Interstitial H (H_i) in lanthanum orthoniobate (LaNbO4) in I41/a was studied in r²SCAN with HSE06 band edges (remark: further charges may be stable), where its zero-phonon line (ZPL) for hole capture at q = -1 equals 3.53 eV, its reorganization energy for hole capture by the q = -1 defect equals 2.23 eV, its emission peak energy for radiative hole capture in charge state -1 equals 1.30 eV and its free-to-bound emission linewidth at 300 K (hole capture in charge state -1) equals 0.87 eV.